Within DFT-LDA, Hg2Cd2SSeTe2 (Amm2) is found to have a highest Gamma-point phonon wavenumber of the calculated cell of 240.4 1/cm and a formation energy referenced to the Amm2 phases of Hg4SSeTe2 and Cd4SSeTe2 of 3.759 meV atom⁻¹. Within SevenNet-l3i5 (machine-learned potential), PNSe (P3_2) is found to have an enthalpy of formation of 0.01 eV/atom. Within rVV10, ZnPbSSe (P6_3mc) (at p = 2 GPa) is found to have a softest optical mode frequency at q = 0 (negative if unstable) of 19.20 1/cm. Ti2Pd2GeSi (R3m) (+1.2% biaxial strain in the (0001) plane) was studied in mBJ, where its calculated direct gap Eg,dir equals 1.172 eV. PdLa (Cmcm) was studied in HSE, where its enthalpy of formation equals -0.96 eV/atom. Measurements on PdLa (Cmcm) find a formation enthalpy of -150 kJ/mol (298 K, high temperature calorimetry). ordered Mg0.5Zn0.5Pd (Cmmm) was studied in r²SCAN, where its lattice parameter a equals 5.894 Å, its cell parameter along the b axis equals 6.654 Å, its unit-cell parameter c equals 2.989 Å, its ρ equals 8.570 g/cm³ and its average nearest-neighbor distance equals 2.678 Å. L12 CrNi3 (Pm-3m) (-2% uniaxial strain along [001]) was studied in AM05, where its volume equals 10.6 Å³/atom. Within PET-MAD-S 1.6 (machine-learned potential), ordered Mg0.6Hg0.4Se (I-4m2) is found to have a G_Hill of 16.08 GPa, a Hill Young's modulus EH of 43.30 GPa, a C11 of 72.21 GPa, a C12 of 27.82 GPa, a C13 of 41.32 GPa and a C33 of 57.66 GPa. Within PET-OMAD-S (machine-learned potential), V5Mo (P-3m1) (+1.2% biaxial strain in the (0001) plane) is found to have a softest optical mode frequency at q = 0 (negative if unstable) of 151.6 1/cm. GaZn2Ag (R3m) (applied [1-100]–[11-20] shear of +2.25%) was studied in GGA-PBEsol, where its average DOS within approximately ±0.2 eV of the Fermi level equals 0.275 states/eV per atom, its ⟨vF⟩ equals 9.946 10⁵ m/s, its E_strained − E_unstrained equals 0.377 meV atom⁻¹ and its σ_shear equals 0.343 GPa. Heusler AlCu2Ti (ε_biax = +1.6% in the (001) plane, all other strains zero) was studied in PET-OMat-S (machine-learned potential), where its E_strained − E_unstrained equals 5.868 meV atom⁻¹ and its mean in-plane stress (negative in compression) equals 4.173 GPa. Ga3MoSc2 (R-3m) was studied in PET-OMAD-S (machine-learned potential), where its enthalpy of formation equals -0.50 eV/atom.